{"compound": "As9Se2S4", "space_group": "P-1", "method": "MS-B86bl", "remark": "doubtful: it includes the strain energy of another functional's geometry", "energy relative to the composition-weighted average of As3Se2 and As3S2 in their R-3m forms [meV atom⁻¹]": -0.055}